{"compound": "tetragonal Mg₂YPd₃", "space_group": "P4/mmm", "method": "HSE06", "ΔHf [eV/atom]": -0.89}
{"compound": "orthorhombic Y₅SbBi₄", "space_group": "Immm", "method": "r²SCAN", "ΔHf [eV/atom]": -1.20}
{"compound": "monoclinic AgScSO₅", "space_group": "C2/c", "method": "r²SCAN", "ΔHf [eV/atom]": -1.97}
{"compound": "tetragonal Ba₂CaRuO₆", "space_group": "I4/m", "method": "r²SCAN", "remark": "not the ground state; doubtful", "ΔHf [eV/atom]": -2.43}
{"compound": "tetragonal TiGeO₄", "space_group": "I4̄m2", "method": "LDA", "remark": "doubtful: it includes the strain energy of another functional's geometry", "ΔHf [eV/atom]": -2.66}
{"compound": "tetragonal HfTiCu", "space_group": "P4/nmm", "method": "HSE06", "remark": "doubtful: it includes the strain energy of another functional's geometry", "ΔHf [eV/atom]": -0.10}
{"compound": "Ag3Hg2In3Te8", "space_group": "P-4", "method": "r²SCAN", "ΔHf [eV/atom]": -0.33}
{"compound": "tetragonal BaPtZn₃", "space_group": "I4mm", "method": "PBEsol", "ΔHf [eV/atom]": -0.39}
{"compound": "cubic Mg₄Cu₃AgSb₄", "space_group": "P4̄3m", "method": "PET-OMAD-S (machine-learned potential)", "ΔHf [eV/atom]": -0.28}
{"compound": "tetragonal LuTi₂Ga₄", "space_group": "I4/mmm", "method": "r²SCAN", "ΔHf [eV/atom]": -0.59}
{"compound": "tetragonal Zn₂GeSiN₄", "space_group": "I4̄", "method": "GAM", "ΔHf [eV/atom]": -0.23}
{"compound": "rhombohedral CaAl₂ZrO₆", "space_group": "R3", "method": "PBEsol", "ΔHf [eV/atom]": -3.19}
{"compound": "CuScO2", "space_group": "Pna21", "method": "PBEsol", "ΔHf [eV/atom]": -2.22}
{"compound": "Sn2OFBr", "space_group": "Cmme", "method": "SevenNet-l3i5 (machine-learned potential)", "ΔHf [eV/atom]": -1.48}
{"compound": "GdSc3In2N6", "space_group": "P3m1", "method": "PBEsol", "ΔHf [eV/atom]": -1.23}
{"compound": "Rh2ZnSi", "space_group": "P4/mmm", "method": "LDA", "ΔHf [eV/atom]": -0.74}
{"compound": "hexagonal HfZrAsP", "space_group": "P6̄m2", "method": "rVV10", "remark": "doubtful: it includes the strain energy of another functional's geometry", "ΔHf [eV/atom]": -1.17}
{"compound": "monoclinic B₃AlP₃Sb", "space_group": "Cm", "method": "SevenNet-l3i5 (machine-learned potential)", "ΔHf [eV/atom]": -0.19}
{"compound": "tetragonal strontium thioaluminate (SrAl₂S₄)", "space_group": "I422", "method": "RPA@r2SCAN", "ΔHf [eV/atom]": -1.82}
{"compound": "orthorhombic Ti₂FeSn₃", "space_group": "Cmmm", "method": "PBEsol", "remark": "not the ground state", "ΔHf [eV/atom]": -0.20}
{"compound": "monoclinic Be₂Ge₂P₃Bi", "space_group": "C2", "method": "r²SCAN", "ΔHf [eV/atom]": -0.13}
{"compound": "tetragonal V₂Mn₃Al", "space_group": "P4/mmm", "method": "PBEsol", "ΔHf [eV/atom]": -0.30}
{"compound": "orthorhombic V₂NbSb", "space_group": "Ama2", "method": "PBEsol", "ΔHf [eV/atom]": -0.25}
{"compound": "hexagonal FeIn", "space_group": "P6/mmm", "method": "r²SCAN", "ΔHf [eV/atom]": 0.08}